compound & symmetry & system & functional & remark & result \\
\hline
monoclinic HfO$_2$ & P2$_1$/c, No. 14 & Fe$_\text{i}$, in its lowest form at each charge & DD-r²SCAN & the supercell may bias an open shell's anisotropy; not checked against measurements & formation energy shift per percent of tensile biaxial (001) strain, q = +3, at E$_F$ = E$_V$ -137 meV/%; rate of change of formation energy with axial tensile strain, stress applied along [100] only, charge +3, electron chemical potential at the valence band maximum 14 meV/% \\
corundum (Al$_2$O$_3$) & - & Cu$_\text{i}$–C$_\text{O}$ complex, in its lowest form at each charge & DD-r²SCAN & the spin is unsure; the supercell may bias an open shell's anisotropy; not checked against measurements & formation energy shift per percent of tensile biaxial (001) strain, q = +1, at E$_F$ = E$_V$ -135 meV/%; dE_f/dε for uniaxial stress ∥ [100] (ε > 0 in tension, q = +1, E$_F$ = E$_{VBM}$, min. over orientations) -53 meV/%; max ∂E$_{form}$/∂ε for [100] uniaxial stress, tension positive, maximum taken over orientations, charge state q = +1, ε$_F$ = VBM -37 meV/% \\